{"formula": "Ti3Zn2CuGa6", "sg": "#12", "xc": "r2SCAN", "density [g/cm³]": 7.150, "mean distance to the nearest neighbour [Å]": 2.707, "lattice constant a [Å]": 9.425, "lattice constant b [Å]": 5.539, "lattice constant c [Å]": 6.730, "β of the conventional cell [°]": 91.39}
{"formula": "Ca3CdF8", "sg": "#221", "xc": "r2SCAN", "density [g/cm³]": 3.994, "mean distance to the nearest neighbour [Å]": 2.348, "lattice constant a [Å]": 5.428, "mean distance from Ca to its 8 nearest neighbours [Å]": 2.351, "mean distance from Cd to its 8 nearest neighbours [Å]": 2.347}
{"formula": "Ba4Ir2Pt2C3N", "sg": "#69", "xc": "r2SCAN", "density [g/cm³]": 8.730, "mean distance to the nearest neighbour [Å]": 2.234, "lattice constant a [Å]": 7.691, "lattice constant b [Å]": 7.754, "lattice constant c [Å]": 17.53, "mean distance from the Ba site to its 4 nearest neighbours [Å]": 2.921}
{"formula": "Al2Ni3As", "sg": "#166", "xc": "r2SCAN", "density [g/cm³]": 6.730, "mean distance to the nearest neighbour [Å]": 2.410, "lattice constant a [Å]": 4.921, "lattice constant c [Å]": 10.76, "mean distance from the Al site to its 16 nearest neighbours [Å]": 2.816}
{"formula": "NaLiZnSiSe4", "sg": "#7", "xc": "r2SCAN", "density [g/cm³]": 3.668, "mean distance to the nearest neighbour [Å]": 2.395, "lattice constant a [Å]": 6.658, "lattice constant b [Å]": 6.975, "lattice constant c [Å]": 10.81, "β of the conventional cell [°]": 127.6}
{"formula": "KLiZnTe2", "sg": "I-4m2", "xc": "PBEsol", "density [g/cm³]": 4.400, "mean distance to the nearest neighbour [Å]": 2.904, "lattice constant a [Å]": 4.339, "lattice constant c [Å]": 14.70, "mean distance from the Zn site to its 4 nearest neighbours [Å]": 2.706}
{"formula": "BaAg2O2", "sg": "I41/amd", "xc": "r2SCAN", "density [g/cm³]": 6.898, "mean distance to the nearest neighbour [Å]": 2.178, "lattice constant a [Å]": 5.856, "lattice constant c [Å]": 10.81, "mean distance from the Ag site to its 2 nearest neighbours [Å]": 2.077}
{"formula": "VNb2Mn3", "sg": "P4/mmm", "xc": "r2SCAN", "density [g/cm³]": 8.311, "mean distance to the nearest neighbour [Å]": 2.575, "lattice constant a [Å]": 2.990, "lattice constant c [Å]": 8.976, "mean distance from the V site to its 8 nearest neighbours [Å]": 2.534}
{"formula": "CaSrAgGa", "sg": "#216", "xc": "r2SCAN", "density [g/cm³]": 4.678, "mean distance to the nearest neighbour [Å]": 3.277, "lattice constant a [Å]": 7.568, "mean distance from the Sr site to its 8 nearest neighbours [Å]": 3.277}
{"formula": "Hf2ZrSnSe6S2", "sg": "#5", "xc": "r2SCAN+rVV10", "density [g/cm³]": 6.100, "mean distance to the nearest neighbour [Å]": 2.611, "lattice constant a [Å]": 12.28, "lattice constant b [Å]": 7.531, "lattice constant c [Å]": 8.927, "β of the conventional cell [°]": 133.2}
{"formula": "Cs2RbGaF6", "sg": "#148", "xc": "PBEsol", "density [g/cm³]": 4.678, "mean distance to the nearest neighbour [Å]": 2.237, "lattice constant a [Å]": 6.458, "lattice constant c [Å]": 15.77, "mean distance from the Ga site to its 6 nearest neighbours [Å]": 1.912}
{"formula": "Y2S3", "sg": "R-3c", "xc": "r2SCAN", "density [g/cm³]": 3.582, "mean distance to the nearest neighbour [Å]": 2.709, "lattice constant a [Å]": 6.895, "lattice constant c [Å]": 18.51, "mean distance from the Y site to its 6 nearest neighbours [Å]": 2.749, "measured": "Y2S3 (monoclinic, P21/m): density = 3.87 g/cm³ (theoretical density)"}
{"formula": "ScTiAu2", "sg": "#123", "xc": "r2SCAN", "density [g/cm³]": 11.03, "mean distance to the nearest neighbour [Å]": 2.865, "lattice constant a [Å]": 3.376, "lattice constant c [Å]": 6.428, "mean distance from the Au site to its 13 nearest neighbours [Å]": 3.044}
{"formula": "CdAu2Ag6Zn3", "sg": "C2/m", "xc": "r2SCAN", "density [g/cm³]": 11.14, "mean distance to the nearest neighbour [Å]": 2.803, "lattice constant a [Å]": 10.05, "lattice constant b [Å]": 5.692, "lattice constant c [Å]": 7.032, "β of the conventional cell [°]": 91.59}
{"formula": "AsOF", "sg": "#166", "xc": "HSE06", "density [g/cm³]": 4.641, "mean distance to the nearest neighbour [Å]": 1.965, "lattice constant a [Å]": 3.795, "lattice constant c [Å]": 18.92, "mean distance from the As site to its 8 nearest neighbours [Å]": 2.339}
{"formula": "ScLu3Zr2", "sg": "#189", "xc": "r2SCAN", "density [g/cm³]": 7.990, "mean distance to the nearest neighbour [Å]": 3.273, "lattice constant a [Å]": 5.856, "lattice constant c [Å]": 5.265, "mean distance from the Lu site to its 12 nearest neighbours [Å]": 3.329}